We ran r2SCAN on HfC (Fm-3m) (in tension along [110], other stresses relaxed) (remark: past the first instability in r2SCAN) and found that its Hf-C bond length (most elongated bond of this type) under a tensile strain of 17.5% is 2.509 Å, its Hf-C bond length (most elongated bond of this type) under a tensile strain of 20% is 2.539 Å, its Hf-C bond length (most elongated bond of this type) under a tensile strain of 22.5% is 2.570 Å, its Hf-C bond length (most elongated bond of this type) under a tensile strain of 25% is 2.600 Å, its Hf-C bond length (most elongated bond of this type) under a tensile strain of 27.5% is 2.630 Å and its Hf-C bond length (most elongated bond of this type) under a tensile strain of 30% is 2.661 Å.